formula & case & method & remark & result \\
\hline
4H-SiC(0001), with one H on each top Si atom & etch step (*C)3Si• + C2F6(g) → (*C)3SiF + CF3(CF2)(g) (the dangling bond taking F from C2F6), 0.98 nm² cell & rev-vdW-DF2//r2SCAN+rVV10 & not checked against measurements; on the hexagonally stacked one of this polytype's two terraces & initial-state adsorption energy E$_{ad}$ (negative for binding) -0.19 eV; reaction energy from separated reactants to separated products -1.17 eV; energy change on forming the adsorbed products from the separated reactants -1.40 eV; desorption energy E$_{des}$ of the volatile product 0.23 eV \\
beta-Ga$_2$O$_3$ & hydrogen-titanium pair ($\mathrm{H_{i}}$–$\mathrm{Ti_{Ga}}$), charge +1, spin 1/2, on the Ga site with 6 O at a mean 2.00 Å, about C1 symmetry, nucleus: Ga with 6 O at 1.93 to 2.09 Å, 3.04 Å from the atom with the most spin & r2SCAN on HSE06 geometries & the isotropic part lacks core polarization; in a test radical the isotropic part was over 25% off the all-electron value & isotropic hyperfine parameter a(⁶⁹Ga) 197 MHz; b(⁶⁹Ga) (axial hf term, A∥ = a + 2b) 1.49 MHz \\
amorphous GaZnO_x (Ga/Zn = 1/5) & O atom (neighbours Ga at 1.82 Å (which has 4 O), Zn at 1.96 Å (4 O), Zn at 1.97 Å (4 O)), quenched structure 4, no defects & r2SCAN ΔSCF & not checked against measurements; a learned potential made the glass & O 1s XPS binding energy shift vs. the mean over O atoms in the defect-free film -0.01 eV \\
aqueous-phase Si–Ge bond scission by HF + H$_3$O⁺ in the SiGe model cluster SiH(OH)$_2$-GeH$_3$ & associative reaction path, 1 M etchant as a preformed complex, 3 added explicit waters & LC-ωPBE-D3(BJ)/SMD//B3LYP-D4 & this method missed its lab check; ωB97M-V's barriers for Ge and SiGe are far above those from measured etch rates & Δ‡G at 25 °C (greatest increase from the reactants or any preceding local minimum) 97.2 kJ mol⁻¹; log10 of the pseudo-first-order Eyring rate constant per bond in s⁻¹ at 25 °C and 1 mol/L preassociated etchant -4.2 \\
initially adsorbate-free monoclinic WO$_3$(001) after uptake of 5.5 HF per nm² & A = 1.08 nm² per surface cell & r2SCAN+rVV10 & from a provisional projection & ICOHP_avg,before of retained W–O back bonds for surface W that ends up bonded to 1 added F -7.01 eV; average W-O back-bond ICOHP after surface modification (unbroken bonds, surface W with 1 added F) -7.12 eV \\
amorphous InGaO_x (In/Ga = 2/1) & Ga atom (bonded to 4 O; 2.55 Å from the defect) at interstitial H (charge +1; as a hydroxyl; nearest metals In at 2.5 Å, Ga at 2.6 Å, In at 2.6 Å, Ga at 2.8 Å and In at 2.8 Å) & HSE06 on r2SCAN geometries & such values missed their lab check; a learned potential made the glass & C_Q(⁷¹Ga) 21.4 MHz \\
the reaction RuCl2(CO)3* → RuCl2(CO)2* + CO* on Ru(0001) precovered with 3.9 CH3 per nm² & 1.02 nm² cell & RPBE//rev-vdW-DF2 & it may split as it lands & activation energy from the adsorbed reactant 0.38 eV \\
Al2O3 on As-terminated In0.5Ga0.5As(001) & O vacancy with added F (charge +1; 0.9 Å into the amorphous Al2O3 from the interface; nearest its centre are F at 0.0 Å, Al at 1.8 Å and Al at 1.9 Å) in a stack & PBEsol on HSE06 geometries & atoms' shifts narrowly missed their lab check; one small model of the interface; the alloy is an ordered stand-in & initial-state Al 2p XPS shift produced by the defect at a single atomic site 1.8 Å from its center 1.13 eV; initial-state Al 2p XPS shift produced by the defect at a single atomic site 1.9 Å from its center 1.07 eV; initial-state Al 2p XPS shift produced by the defect at a single atomic site 2.6 Å from its center 0.52 eV; initial-state ΔBE of O 1s induced by the defect, mean of 2 atoms at 2.7 Å from the defect's centre, the 3rd most positive of 3 sorts at that distance 0.42 eV; initial-state O 1s core-electron binding energy shift (ΔCEBE) induced by the defect on one atom lying 2.7 Å from its centre, the 2nd of 3 classes at that radius from highest to lowest value 0.88 eV; defect-induced O 1s core-level binding energy shift (initial-state approximation, single atom at 2.7 Å from the defect centre, highest-valued of 3 groups there) 0.98 eV \\
aqueous oxidation of the Si-H bond of SiH2(CH3)-H (a cluster model of hydrogen-rich SiC or SiCO) by H2O2 & +3 explicit H₂O, c(etchant) = 1 mol/L, stepwise oxidation, alternative to the most favorable path found & LC-ωPBE-D3(BJ)/SMD//B3LYP-D4 & this method missed its lab check & Δ‡G at 25 °C (greatest increase from the reactants or any preceding local minimum) 164.4 kJ mol⁻¹ \\
surface reaction Si$_3$H$_8$_ad → SiH$_3$SiHSiH$_3$_ad + H_ad on Si-terminated NbSi$_2$(10-12) in the presence of 16.3 coadsorbed F per nm² & lateral cell area: 1.53 nm² & optB88-vdW//rev-vdW-DF2 & the same calculation in rev-vdW-DF2 missed its lab check on clean surfaces' barriers; the layer has a lower arrangement that the search missed; the surface itself rearranges; counts from the reactant's rearranged layer; may include a further rebuilding of the surface & energy of the activated complex relative to the reactant in the gas phase 0.42 eV \\
amorphous InGaO_x (In/Ga = 1/1) & Ga atom (bonded to 6 O; 4.00 Å from the defect) at an O vacancy (charge +2; the missing O was bonded to 1 In and 2 Ga; nearest metals In at 2.2 Å, Ga at 2.4 Å, Ga at 2.8 Å, In at 2.9 Å and In at 3.4 Å) & HSE06 on r2SCAN geometries & such values missed their lab check; a learned potential made the glass; includes a lasting rearrangement of the glass & C_Q(⁷¹Ga) 17.8 MHz \\
amorphous InZnO_x (In/Zn = 1/5) & O atom (bonded to 4 Zn; 1.89 Å from the defect) at an O vacancy (charge +2; the missing O was bonded to 4 Zn; nearest metals Zn at 1.7 Å, Zn at 2.4 Å, Zn at 2.7 Å, Zn at 2.9 Å and In at 3.1 Å) & HSE06 on r2SCAN geometries & such values missed their lab check; a learned potential made the glass; includes a lasting rearrangement of the glass & ¹⁷O quadrupole coupling constant (C_Q) 3.25 MHz \\